DFT results

With LAK on r2SCAN geometries, we obtain for an In atom (bonded to 5 O; to 6 O without the defect; 2.75 Å from the defect) at interstitial H (charge -1; as H on metal; nearest metals Zn at 1.6 Å, Zn at 1.9 Å, In at 2.7 Å, Zn at 2.9 Å and Zn at 2.9 Å) in amorphous In-Zn-O with In:Zn = 1:3 (remark: such values missed their lab check, which had only other elements; a learned potential made the glass; usually not the lowest form at this charge; includes a lasting rearrangement of the glass; the sign means little, as η is near 1) a quadrupole coupling constant C_Q of ¹¹⁵In of 308 MHz. Calculations on the gas-phase dissociative ionization e⁻ + BMe3(NCMe) → BMe3 + MeCN⁺ + 2 e⁻ (NCMe: acetonitrile) with ωB97M-V//ωB97X-D3(BJ) (remark: not checked against measurements) yield an Eth (thermochemical, 0 K) of 11.96 eV. With r2SCAN-D4//ωB97X-D3(BJ), we obtain for the gas-phase dissociative ionization e⁻ + Ir(C5Me5)(C2H4) → Ir(C5Me5)⁺ + C2H4 + 2 e⁻ (remark: not checked against measurements) an Eth (thermochemical, 0 K) of 8.71 eV. Calculations on the gas-phase dissociation InH(OH)2⁺ (rearranged) → InH(OH) + OH⁺ with ωB97M-V//ωB97X-D3(BJ) (remark: not checked against measurements) yield a 0 K dissociation energy of 9.27 eV. Calculations on the conversion of Si2H6* and Cl* to SiH3SiH2* and HCl* on the Si-terminated (210) facet of TiSi (unit cell with b < c < a) with r2SCAN+rVV10//rev-vdW-DF2 (remark: the same calculation in rev-vdW-DF2 missed its lab check; an adsorbate has partly split; the barrier may be too low, as DFT didn't follow the whole path; the barrier may be far too high, as the path may not begin at the reactant's lowest pose) yield an ETS − EIS, with the reactants adsorbed separately as the initial state of 2.25 eV. With HSE06 on r2SCAN geometries, we obtain for an O atom (bonded to 4 Zn; 2.96 Å from the defect) at an O vacancy (charge +2; the missing O was bonded to 4 Zn; nearest metals Zn at 2.2 Å, Zn at 2.3 Å, Zn at 2.5 Å, Zn at 2.6 Å and Zn at 2.7 Å) in amorphous oxide with a metal composition of In:Ga:Zn = 1:3:6 (remark: such values missed their lab check; a learned potential made the glass) a C_Q(¹⁷O) of 3.29 MHz. With harmonic transition-state theory on RPBE//rev-vdW-DF2, we obtain for the reaction Rh(EtCp)(CO)* → Rh(EtCp)* + CO* on Rh(111) a base-10 logarithm of the forward reaction rate constant in s⁻¹ at 200 °C of 12.0, a base-10 logarithm of the forward reaction rate constant in s⁻¹ at 300 °C of 12.1, a base-10 logarithm of the forward reaction rate constant in s⁻¹ at 400 °C of 12.2 and a log₁₀(k_−1/s⁻¹), reverse step, per site with θ = 1 for each reacting adsorbate, T = 300 °C of 10.5. Calculations on H2O + In(OH)2(OInF2(H2O))(H2O) → InF2(OH)(H2O) + In(OH)3(H2O) in aqueous solution (undissociated molecules at 1 mol/L in pure water, no explicit solvent) with r2SCAN-D4/SMD//B3LYP-D4 (remark: checked against only a few measurements) yield a Gibbs free energy of reaction at 25 °C of 43.6 kJ mol⁻¹. Calculations on the Al self-interstitial in tetragonal Re2Al (I4/mmm) (Al-Re dumbbell on Re's site, lowest such form found) with PBEsol + dilute-defect thermodynamics (remark: not checked against measurements) yield an apparent activation energy of defect formation at 300 °C in the perfectly stoichiometric compound of 7.63 eV, an effective formation energy at 300 °C with 0.2 at.% excess Al of 6.69 eV and an effective formation energy at 300 °C with 0.2 at.% excess Re of 8.57 eV. With CCSD(T)//ωB97X-D3(BJ), we obtain for the gas-phase EI fragmentation GeF(NH2)2 + e⁻ → [Ge(NH2)2]⁺ + F + 2e⁻ (remark: not checked against measurements) an Eth (thermochemical, 0 K) of 12.00 eV. Calculations on the reaction BH3(g) + H* → BH2* + H2(g) (exchange with a surface group; the two bonds swap partners) at a surface Si atom on H-covered Si(111) (1.15 nm² cell) with rev-vdW-DF2//r2SCAN+rVV10 (remark: not checked against measurements) yield a pre-reaction adsorption energy, negative when bound of -0.79 eV and an energy change on going from the separated reactants to the separated products of -0.04 eV. Calculations on an O atom (neighbours In at 2.08 Å (which has 6 O), In at 2.16 Å (5 O), In at 2.26 Å (5 O), In at 2.26 Å (6 O)) in amorphous oxide with a metal composition of In:Ga:Zn = 2:1:1 (defect-free, quenched sample 3, 1 eV broadening, energy scale calibrated to ZnO's measured peak) with r2SCAN with a full core hole (remark: such values missed their lab check; a learned potential made the glass) yield a leading-edge position of the O K-edge XAS at σ_abs = 0.25 Mb of 531.42 eV, an intensity-weighted mean energy of the O K-edge absorption (528–548 eV) of 538.21 eV, an O K-edge XAS peak position (1st of 3 peaks) of 532.9 eV, an energy of the 2nd of 3 maxima in the oxygen K-edge X-ray absorption spectrum of 536.2 eV and an E_peak (O K-edge absorption, peak 3 of 3) of 538.4 eV. Calculations on HfCl4 adsorbed on a full inhibitor layer of benzenethiol (bound by PhSH → C6H5* + S* + ½ H2; 1.9 per nm²), less one molecule per cell, on bare Ru(0001) surface (1.57 nm² cell, gas at 10 Pa) with transition-state theory on r2SCAN+rVV10 (remark: not checked against measurements; with estimated vibrations) yield a base-10 logarithm of the equilibrium fractional coverage of the intact adsorbate at 250 °C, without reactions of 0.0. Calculations on bulk ZnO (P63mc) in which scandium occupies 2.78% of the zinc positions (impurity density 1.2×10²¹ cm⁻³) (periodic array of neutral dopants, at the undoped r2SCAN lattice, no spin-orbit coupling) with r2SCAN (remark: not checked against measurements) yield a Fermi level relative to the conduction band minimum of 1.186 eV. With r2SCAN, we obtain for P replacing Si in β-silicon nitride (charge -1) (remark: such values missed their lab check) a N 1s XPS binding energy shift from the pristine host (initial-state approximation, one atom 5.1 Å away from the defect center) of -0.87 eV. With r2SCAN-D4/SMD//B3LYP-D4, we obtain for the aqueous cleavage of the Si-O bond of Si(CH3)3-OSi(OH)3 (a cluster model of a silylated oxide or low-k film) by HF with acetic acid (3 further explicit waters, etchant at 1 mol/L, its parts already together, associative path) (remark: this method missed its lab check; the change with temperature is unreliable) a lg(k/s⁻¹) per bond from Eyring theory at 80 °C and c(preassociated etchant) = 1 mol/L of -1.4. Calculations on a C atom (in C9H15Pt; bonded to 3 H and Pt; C-Pt 2.04 Å; one of 2 alike) of the adsorbed product of the step Pt(MeCp)Me3 → C9H15Pt* + H* (Pt(MeCp)Me3 dissociates at a C-H bond of the ring's methyl) on pristine Ir(111) (coverage 0.98 per nm²) with r2SCAN on r2SCAN+rVV10 geometries (remark: the product may have lower forms) yield a ground-state partial charge on C from Bader analysis of -0.11 e. With HSE06-D3(BJ)//r2SCAN+rVV10, we obtain for the reaction [C4H12NSi]* + Mo(MeCp)(CO)2(NO) → [C4H12NSi]Mo(MeCp)(CO)(NO)* + CO (Mo(MeCp)(CO)2(NO) = dicarbonyl(methylcyclopentadienyl)(nitrosyl)molybdenum) at a full inhibitor layer of bis(dimethylamino)dimethylsilane (bound by SiMe2(NMe2)2 + H* → SiC4H12N* + C2H7N; 1.8 per nm²) on a-Al2O3 slab with 7.2 surface OH per nm² (1.11 nm² cell) (remark: not checked against measurements; one patch of a glass that a learned potential made; the slab has a lower form) a ΔE_rxn (separated reactants → adsorbed products) of 0.74 eV and a ΔEr for non-interacting reactants going to non-interacting products of 0.92 eV. Calculations on an O atom (bonded to 1 In, 1 Ga and 2 Zn; 3.92 Å from the defect) at an O vacancy holding one H (charge -1; as H on metal; the missing O was bonded to 1 In, 1 Ga and 2 Zn; nearest metals Ga at 1.7 Å, Zn at 2.0 Å, Zn at 2.4 Å, In at 3.1 Å and Ga at 3.2 Å) in glassy InGaZnO4 with LAK on r2SCAN geometries (remark: such values missed their lab check; a learned potential made the glass; it may ionize in a larger cell; metals trap two of the electrons, and in HSE06 such forms are almost never as stable as charge +1) yield a C_Q(¹⁷O) of 3.08 MHz. With rev-vdW-DF2, we obtain for HCl adsorbed on the Mo(110) surface (remark: some starts fell apart, so it may be short-lived) a d(Cl_ads–Mo_surf), shortest of 2.67 Å and a Cl-H bond length of the adsorbed species of 1.31 Å. Calculations on an O atom (bonded to 2 Ga and 1 Zn; to 2 Ga and 2 Zn without the defect; 2.78 Å from the defect) at an O vacancy holding two H (charge +2; as one H on metal and a hydroxyl; the missing O was bonded to 1 Ga and 3 Zn; nearest metals Ga at 1.7 Å, Zn at 2.1 Å, Zn at 2.2 Å, Zn at 2.7 Å and Ga at 3.0 Å) in amorphous oxide with a metal composition of In:Ga:Zn = 1:3:2 with r2SCAN (remark: not checked against measurements; a learned potential made the glass; includes a lasting rearrangement of the glass; without the cell's charged background, about 0.2 eV higher per unit of positive charge; with the core hole its sign may differ) yield an O 1s binding energy shift without final-state effects, relative to the O average in the defect-free film of 0.55 eV and a ΔEB(O 1s, initial state) with respect to the same site in the defect-free cell of 0.50 eV. With B3LYP-D4/C-PCM, we obtain for the TS2 structure on the Ge–O cleavage pathway of GeCl3-OGeH3 (a molecular model of GeO2) reacting with HCl in water (3 further explicit waters, etchant at 1 mol/L, its parts already together, associative path; at this point: H transfer) a Ge–O distance to the leaving group of 1.929 Å and an unsigned wavenumber of the imaginary mode of 548 cm^-1. With HSE06-D3//r2SCAN+rVV10, we obtain for thiophene adsorbed on diamond(100)-(2×1), with one H on each dimer atom (coverage 0.99 per nm², intact) (remark: not checked against measurements) an adsorbate binding energy Eb (more negative = stronger binding) of -0.41 eV. With optB88-vdW//rev-vdW-DF2, we obtain for the reaction NiCp2(g) + 4 SiH2I2(g) → NiSi2(s) + 2 CpH(g) + 2 SiI4(g) + 3 H2(g) (remark: this method missed its lab check, putting depositions too far uphill) a ZPE-uncorrected reaction energy (electronic energies only) of -2.05 eV, a ΔG_rxn (200 °C, each gas at 1 bar) of -2.74 eV, a ΔG_rxn (300 °C, each gas at 1 bar) of -2.89 eV and a ΔG_rxn (400 °C, each gas at 1 bar) of -3.04 eV. With BEEF-vdW on rescaled rev-vdW-DF2 geometries, we obtain for subsurface interstitial H under the Al-terminated γ-TiAl(110) surface (indices of the four-atom cell, 1.5 H atoms/nm², most stable site 2.15 to 4.3 Å deep) (remark: the same calculation in rev-vdW-DF2 missed its lab check on pure metals) a hydrogen absorption energy E_abs referenced to gas-phase 1/2 H2 (negative values are exothermic) of 0.43 eV and an energy with respect to surface-adsorbed H of 0.82 eV. With ωB97M-V/SMD//B3LYP-D4 with no outer waters, we obtain for Cu(H2O)4+ + NO2- = Cu(NO2)(H2O)3 + H2O (aqueous) (ligand, in any protonation state: nitrite) (remark: this method missed its lab check; the method's mean absolute error on like measurements is 8.1 log units) a common logarithm of the equilibrium binding constant at 25 °C of 4.0 and a standard Gibbs free energy of reaction at 25 °C of -22.8 kJ mol⁻¹. With RPBE//r2SCAN+rVV10, we obtain for the etch step (*O)3Si(NH2) + HF(g) → (*O)2SiF(NH2) + *OH (HF breaking the Si-O back bond) on hydroxylated (101) face of α-cristobalite (SiO2) bearing 4.9 Q³ silanols per nm² (1.63 nm² cell) (remark: not checked against measurements) an initial-state adsorption energy Ead (negative for binding) of -0.58 eV, an energy of reaction (infinitely separated reactants to product) of 0.87 eV and a ΔEr for the best of the sites examined (separated reactants to product) of -0.10 eV. With r2SCAN + transition-state theory with r2SCAN vibrations, we obtain for PdSi (Pnma) (0.2 at.% excess Pd) (remark: this method missed its lab check on diffusion in compounds; a lower path may exist) an Ea(Df.u., ∥ c, 300 °C) for net transport of whole formula units, non-tracer of 1.28 eV, a base-10 logarithm of the formula-unit diffusion coefficient for net, non-tracer transport parallel to c, in cm²/s, at 100 °C of -23.1, a base-10 logarithm of the formula-unit diffusion coefficient for net, non-tracer transport parallel to c, in cm²/s, at 300 °C of -17.1, a base-10 logarithm of the formula-unit diffusion coefficient for net, non-tracer transport parallel to c, in cm²/s, at 400 °C of -15.4, a pre-exponential factor of the net-transport (non-tracer) diffusion coefficient of whole formula units along the c axis of 2e-06 cm²/s and a ΔV* of the net-transport diffusivity of whole formula units (not tracer), along c of -0.59 atomic volumes. With transition-state theory on rev-vdW-DF2//r2SCAN+rVV10, we obtain for HfCl4 adsorbed on a full inhibitor layer of 1,3-dimethylimidazol-2-ylidene (bound by IMe → C5H7N2* + ½ H2; 3.4 per nm²), less one molecule per cell, on bare W(110) surface (1.48 nm² cell, gas at 10 Pa) (remark: not checked against measurements; a better pose may have been missed; with estimated vibrations) a base-10 logarithm of the equilibrium fractional coverage of the intact adsorbate at 250 °C, without reactions of -7.9. With ωB97M-V//ωB97X-D3(BJ), we obtain for the gas-phase dissociation Si(NMe2)3(OH)⁺ → Si(NMe2)3 + OH⁺ (remark: not checked against measurements) a 0 K dissociation energy of 11.44 eV. With r2SCAN, we obtain for a Zn atom (bonded to 4 O; 3.82 Å from the defect) at interstitial H (charge -1; as H on metal; nearest metals Zn at 1.7 Å, Zn at 1.8 Å, Zn at 2.2 Å, Zn at 2.7 Å and Zn at 2.9 Å) in amorphous oxide with a metal composition of In:Ga:Zn = 1:1:4 (remark: such values missed their lab check; a learned potential made the glass; usually not the lowest form at this charge; the sign means little, as η is near 1) a zinc-67 quadrupolar coupling C_Q of 10.6 MHz and an EFG asymmetry parameter η of 1. Calculations on Cl replacing C in 4H-silicon carbide (4H polytype, charge +2, spin 1/2, on the hexagonal site of C, about Cs symmetry, nucleus: Si with 4 C at 1.88 to 1.90 Å and 1 Si at 2.62 Å, 2.62 Å from the atom with the most spin, mean of 2 alike) with HSE06 (remark: the isotropic part lacks core polarization) yield an isotropic hyperfine constant a(²⁹Si) of -25.2 MHz and an anisotropic ²⁹Si hyperfine constant b (A∥ = a + 2b) of -1.04 MHz.